CaZrSiO₅ (C2/c) by DFT-HSE06 -> ε_inf 3.28, refractive index n 1.81, birefringence 0.075, sub-bandgap reflectance 0.083, high-frequency polarizability α∞ 10.6 Å³ per formula unit
KZnBr₃·2H₂O (P2₁/c) by DFT-HSE06 -> ε_inf 2.65, refractive index n 1.63, birefringence 0.050, sub-bandgap reflectance 0.057, high-frequency polarizability α∞ 17.4 Å³ per formula unit
CH4LiN3 (P21/c) by r²SCAN and r²SCAN+rVV10 -> ε_inf 2.82, ionic permittivity 1.70, refractive index n 1.68, birefringence 0.098, sub-bandgap reflectance 0.064, high-frequency polarizability α∞ 6.31 Å³ per formula unit
gamma-Sr₂GeSe₄ by r²SCAN and r²SCAN+rVV10 -> ε_inf 5.53, ionic permittivity 5.49, refractive index n 2.35, birefringence 0.080, sub-bandgap reflectance 0.163, high-frequency polarizability α∞ 28.9 Å³ per formula unit
CoFeP₄O₁₂ (C2/c) by r²SCAN+U and HSE06 -> ε_inf 2.67, ionic permittivity 3.38, refractive index n 1.63, birefringence 0.017, sub-bandgap reflectance 0.058, high-frequency polarizability α∞ 18.5 Å³ per formula unit
CaMgSi₂P₄ (I4̄) by DFT-r2SCAN -> ε_inf 8.50, ionic permittivity 5.70, refractive index n 2.92, birefringence 0.082, sub-bandgap reflectance 0.239, high-frequency polarizability α∞ 29.0 Å³ per formula unit
C₄H₇ClN₂Na₂O₄S (Imma) by r²SCAN and r²SCAN+rVV10 -> ε_inf 2.77, ionic permittivity 2.17, refractive index n 1.66, birefringence 0.322, sub-bandgap reflectance 0.062, high-frequency polarizability α∞ 20.8 Å³ per formula unit
AgNbO(SeO₃)₂ (Cmcm) by r²SCAN and r²SCAN+rVV10 (remark: has imaginary modes) -> ε_inf 4.70, refractive index n 2.17, birefringence 0.322, sub-bandgap reflectance 0.136, high-frequency polarizability α∞ 19.9 Å³ per formula unit, highest infrared-active longitudinal optical mode frequency 880 1/cm
PdAu₂F₆ (P1̄) by r²SCAN and r²SCAN+rVV10 -> ε_inf 6.33, ionic permittivity 2.01, refractive index n 2.52, birefringence 1.384, sub-bandgap reflectance 0.186, high-frequency polarizability α∞ 19.2 Å³ per formula unit
Ba₂Sr₂BiSbO (I4mm) by DFT-HSE06 -> ε_inf 7.77, refractive index n 2.79, birefringence 0.188, sub-bandgap reflectance 0.223, high-frequency polarizability α∞ 38.5 Å³ per formula unit
Cd7ZnTe8 (F-43m) by r²SCAN and r²SCAN+rVV10 -> ε_inf 7.56, ionic permittivity 2.95, refractive index n 2.75, birefringence 0.000, sub-bandgap reflectance 0.218, high-frequency polarizability α∞ 88.4 Å³ per formula unit
As₂Se₂S (R3m) by DFT-HSE06 -> ε_inf 22.2, refractive index n 4.71, birefringence 1.839, sub-bandgap reflectance 0.422, high-frequency polarizability α∞ 23.2 Å³ per formula unit; vs experiment: As2Se2S (amorphous): refractive index = 2.7 (at 1550 nm)
6H hexagonal perovskite Ba₃SrTa₂O₉ by DFT-HSE06 -> ε_inf 3.55, refractive index n 1.88, birefringence 0.084, sub-bandgap reflectance 0.094, high-frequency polarizability α∞ 27.2 Å³ per formula unit
Ca2CoHfO6 (P21/c) by DFT-HSE06 -> ε_inf 5.58, refractive index n 2.36, birefringence 0.032, sub-bandgap reflectance 0.164, high-frequency polarizability α∞ 16.3 Å³ per formula unit
4H-ZnSe (P6₃mc) by DFT-r2SCAN -> ε_inf 6.35, ionic permittivity 3.01, refractive index n 2.52, birefringence 0.008, sub-bandgap reflectance 0.187, high-frequency polarizability α∞ 6.96 Å³ per formula unit; vs experiment: ZnSe (F-43m): refractive index = 2.62 (average index, visible); ZnSe (zincblende, F-43m): electronic permittivity = 6.2 (300 K)
CsMoO2(NO3)3 (C2) by DFT-HSE06 -> ε_inf 2.43, refractive index n 1.56, birefringence 0.088, sub-bandgap reflectance 0.048, high-frequency polarizability α∞ 19.2 Å³ per formula unit
Ba3SiO5 (I4/mcm) by DFT-r2SCAN -> ε_inf 3.56, ionic permittivity 19.3, refractive index n 1.89, birefringence 0.010, sub-bandgap reflectance 0.094, high-frequency polarizability α∞ 16.5 Å³ per formula unit
majindeite (Mg₂Mo₃O₈) by DFT-HSE06 -> ε_inf 6.24, refractive index n 2.50, birefringence 0.950, sub-bandgap reflectance 0.183, high-frequency polarizability α∞ 22.6 Å³ per formula unit
half-Heusler ZrPdSn by DFT-r2SCAN -> ε_inf 18.3, ionic permittivity 4.04, refractive index n 4.28, birefringence 0.000, sub-bandgap reflectance 0.386, high-frequency polarizability α∞ 13.1 Å³ per formula unit
Ba₂ZnS₃ (Pnma) by DFT-HSE06 -> ε_inf 4.82, refractive index n 2.20, birefringence 0.030, sub-bandgap reflectance 0.140, high-frequency polarizability α∞ 21.2 Å³ per formula unit
V₂MoO₈ (Cm) by DFT-HSE06 -> ε_inf 5.13, refractive index n 2.27, birefringence 0.518, sub-bandgap reflectance 0.150, high-frequency polarizability α∞ 19.7 Å³ per formula unit
YRhO₃ (Pnma) by DFT-HSE06 -> ε_inf 6.15, refractive index n 2.48, birefringence 0.101, sub-bandgap reflectance 0.181, high-frequency polarizability α∞ 8.60 Å³ per formula unit
Mg₂MnWO₆ (R3) by DFT-HSE06 -> ε_inf 4.25, refractive index n 2.06, birefringence 0.012, sub-bandgap reflectance 0.120, high-frequency polarizability α∞ 13.5 Å³ per formula unit
CsEuCl₃ (Pm3̄m) by DFT-HSE06 -> ε_inf 2.66, refractive index n 1.63, birefringence 0.000, sub-bandgap reflectance 0.057, high-frequency polarizability α∞ 14.8 Å³ per formula unit